Crystal  System  Method  Remark  Mean polar displacement of Zr along a [Å]  Mean polar displacement of Zr along b [Å]  Mean polar displacement of Zr along c [Å]
perovskite BaZrO3 with 1 Sc for Zr and 1 F for O in 8 formula units  lowest arrangement found, stress-free, space group Pm, pseudocubic axes a ≤ b ≤ c  DFT-PBEsol  not checked against measurements; its symmetry isn't settled; includes local shifts around the defects  0.001  0.025  0.000